Computed values

crystal & space group & system & functional & remark & result \\
\hline
PtZr2HfTe8 & P3m1 & antimony substituting for tellurium (site 3 of 8), 1/32 substitution & GAM & - & density of electronic states g(E) within roughly 0.4 eV on either side of the Fermi level 0.301 states/eV per atom \\
MnHf5Sb2 & C2/c & neutral manganese-site vacancy, vs. pure elements, 32 atoms/cell & PBEsol & - & formation energy E_f 2.71 eV \\
Ga8Ru5CoFe2 & I4/mmm & - & MACE-MPA-0 (machine-learned potential) & - & highest Γ-point phonon frequency of the simulation cell 225.8 1/cm; enthalpy of mixing ΔH_mix from the P4/mmm end members FeCo3Ga4 and FeRu3Ga4 0.852 meV per atom \\
Fe2BiScO6 & Amm2 & - & HSE06 & not the ground state & lattice parameter a 6.686 Å; b lattice parameter 5.930 Å; c 8.318 Å \\
VAgF6 & R-3 & neutral vanadium-site vacancy, vs. pure elements, 32 atoms/cell & r²SCAN+D3(BJ)-ATM & - & formation energy E_f 16.01 eV \\
GaAuS2 & R-3m & - & SevenNet-0 (machine-learned potential) & - & modulus of rigidity (Hill average) 18.97 GPa; isotropic Young's modulus in the Voigt–Reuss–Hill (VRH) scheme 51.33 GPa; stiffness matrix element C11 68.79 GPa; stiffness matrix element C12 23.86 GPa; stiffness matrix element C13 46.67 GPa; stiffness matrix element C33 257.2 GPa \\
ordered CaCu2Si0.5Ge0.5 & P-3m1 & - & PBEsol & - & formation energy -0.31 eV atom⁻¹ \\
Co3IrAl4 & Pmmm & - & HSE06 & - & elastic Debye temperature θD 607.3 K \\
GaFeZr4 & P4/mcc & neutral native gallium interstitial, vs. pure elements, 24 atoms/cell & PBEsol & - & formation energy E_f 0.25 eV \\
ordered Al0.5In0.5B2NSb2 & Cm & - & r²SCAN & - & enthalpy of mixing ΔH_mix from the P3m1 end members AlB2NSb2 and InB2NSb2 -16.05 meV per atom \\
InNiGe & F-43m & (110) surface, 4.2 Å film & r²SCAN & - & surface energy 0.96 J/m2 \\
NbK3Se2Te2 & Fmm2 & neutral potassium-site vacancy (next to 4 Se and 2 Te), 32-atom simulation cell & HSE06 & - & calculated width of the largest electronic gap close to EF 1.990 eV; calculated ε(lowest unoccupied) − ε(highest occupied) 0.000 eV \\
AlSCl & P3m1 & sheet, 2 layers & HSE06+D3 & - & calculated bandgap energy 3.29 eV \\
FeInF3 & Pm-3m & - & LDA & - & density of electronic states g(E) within roughly 0.4 eV on either side of the Fermi level 0.682 states/eV per atom; spin polarisation in the vicinity of the Fermi level -99.93 %; largest single-site spin moment (m_max) 3.635 μB \\
GaIn2La3 & P-3m1 & - & PBEsol & without LO-TO splitting & top zone-centre optical mode 145 1/cm \\
TaW5Mo3 & P-1 & - & r²SCAN & - & density of electronic states g(E) within roughly 0.4 eV on either side of the Fermi level 0.414 states/eV per atom \\
CuFe2Zr3 & P4/mmm & (110)-oriented surface, 6.6-Å-thick slab & r²SCAN & - & ⟨dNN⟩ 2.635 Å; slab thickness d between the centres of the outermost atoms 4.631 Å; minimum interatomic distance 2.504 Å \\
Ta6Nb & C2/m & (100) surface, 5.1 Å film & HSE03 & doubtful: it includes the strain energy of another functional's geometry & surface energy 2.77 J/m2 \\
GaNi4Sc & Cmmm & neutral scandium-site vacancy, 36-atom simulation cell & PBEsol & - & density of electronic states g(E) within roughly 0.4 eV on either side of the Fermi level 0.797 states/eV per atom \\
ordered Rb2S0.5Se0.5 & P4/mmm & (101)-oriented surface, 13.5-Å-thick slab & HISS & - & calculated bandgap energy 2.82 eV \\
PtNa2Te2 & Cmc21 & - & BEEF-vdW & doubtful: it includes the strain energy of another functional's geometry & formation energy -0.69 eV atom⁻¹ \\
SrPt2In2 & P-1 & Pb substituting for In (4-fold site), 1 in 12 & optB88-vdW & doubtful: it includes the strain energy of another functional's geometry & substitution energy E_sub 0.63 eV \\
PbCs2Cl2Br2 & I4/mmm & (001)-oriented surface, 8.9-Å-thick slab & HISS+SOC & - & EA 3.11 eV \\
ordered Cs0.5Rb0.5LaO2 & P-6m2 & - & r²SCAN & - & calculated width of the largest electronic gap close to EF 3.532 eV; calculated ε(lowest unoccupied) − ε(highest occupied) 3.532 eV \\